Computed values

At the HSE06 level, a vacancy of Hf next to a vacancy of O in HfO2 (Pca21) (remark: v_Hf–v_O(-4) may not be converged) shows a defect magnetic moment μ in the q = -4 state of 0 Bohr magnetons.
At the HSE06 level, Al on Si's site next to Au on Si's site in diamond cubic Si (Fd-3m) (remark: another spin is within 0.1 eV) shows a defect magnetic moment μ in the q = 0 state of 2 Bohr magnetons.
According to HSE06, Zr on Al's site next to a vacancy of Al in wurtzite AlN (P63mc) (remark: another spin is within 0.1 eV) has a defect magnetic moment μ in the q = +2 state of 2 Bohr magnetons and a defect magnetic moment μ in the q = +1 state of 3 Bohr magnetons.
According to HSE06, a defect pair of Mg incorporated on the Zr sublattice and Ga incorporated on the Zr sublattice (Mg_Zr–Ga_Zr) in monoclinic ZrO2 (P21/c) (remark: the host may rearrange around Ga_Zr–Mg_Zr(0)) has a defect magnetic moment μ in the q = 0 state of 1 Bohr magnetons.
According to HSE06, a defect pair of P incorporated on the Si sublattice and B incorporated on the Si sublattice (P_Si–B_Si) in α-quartz SiO2 (P3221) has a defect magnetic moment μ in the q = +1 state of 1 Bohr magnetons and a defect magnetic moment μ in the q = 0 state of 0 Bohr magnetons.
According to HSE06, a defect pair of an interstitial H atom and a Si monovacancy (H_i–V_Si) in zincblende SiC (remark: v_Si–H_i can rearrange into a lower defect) has a defect magnetic moment μ in the q = 0 state of 1 Bohr magnetons and a defect magnetic moment μ in the q = -1 state of 2 Bohr magnetons.
According to HSE06, a defect pair of an interstitial H atom and C incorporated on the As sublattice (H_i–C_As) in zincblende AlAs (F-43m) has a defect magnetic moment μ in the q = 0 state of 0 Bohr magnetons and a defect magnetic moment μ in the q = -2 state of 0 Bohr magnetons.
According to HSE06, a defect pair of Ti incorporated on the Si sublattice and P incorporated on the Si sublattice (Ti_Si–P_Si) in β-Si3N4 (remark: some electrons of P_Si–Ti_Si(-3) may be the host's own; another spin is within 0.1 eV) has a defect magnetic moment μ in the q = -3 state of 0 Bohr magnetons.
According to HSE06, a defect pair of substitutional B and substitutional Al (B_Ge–Al_Ge) in diamond-cubic Ge (Fd-3m) has a defect magnetic moment μ in the q = -2 state of 0 Bohr magnetons.
According to HSE06, a defect pair of a Si monovacancy and Sb incorporated on the Si sublattice (V_Si–Sb_Si) in zincblende Si0.5Ge0.5 (ordered alloy structure) (remark: Sb_Si–v_Si(-2) can rearrange into a lower defect; Sb_Si–v_Si can rearrange into a lower defect) has a defect magnetic moment μ in the q = -2 state of 1 Bohr magnetons.
According to HSE06, a defect pair of a La monovacancy and Si incorporated on the Al sublattice (V_La–Si_Al) in rhombohedral perovskite LaAlO3 (remark: the host may rearrange around Si_Al–v_La(0); another spin is within 0.1 eV) has a defect magnetic moment μ in the q = 0 state of 0 Bohr magnetons.
At the HSE06 level, a defect pair of substitutional O and substitutional N (O_C–N_C) in cubic C (Fd-3m) shows a defect magnetic moment μ in the q = +1 state of 0 Bohr magnetons, a defect magnetic moment μ in the q = 0 state of 1 Bohr magnetons and a defect magnetic moment μ in the q = -1 state of 0 Bohr magnetons.
According to HSE06, a defect pair of N incorporated on the Se sublattice and Cl incorporated on the Se sublattice (N_Se–Cl_Se) in 2H-WSe2 (P63/mmc) has a defect magnetic moment μ in the q = 0 state of 0 Bohr magnetons.
At the HSE06 level, a defect pair of Si incorporated on the Hf sublattice and Al incorporated on the Zr sublattice (Si_Hf–Al_Zr) in monoclinic ordered Hf0.5Zr0.5O2 (Pc) (ordered alloy structure) (remark: some electrons of Al_Zr–Si_Hf(-2) may be the host's own) shows a defect magnetic moment μ in the q = -2 state of 1 Bohr magnetons.
According to HSE06, Sn incorporated on the Ga sublattice (Sn_Ga) in beta-Ga2O3 has a defect magnetic moment μ in the q = +1 state of 0 Bohr magnetons.
At the HSE06 level, Li on Zn's site next to a vacancy of Ga in InGaZnO4 (P2/m) (an ordered alloy) (remark: the host may rearrange around Li_Zn–v_Ga(-1); Li_Zn–v_Ga can rearrange into a lower defect) shows a defect magnetic moment μ in the q = -1 state of 1 Bohr magnetons.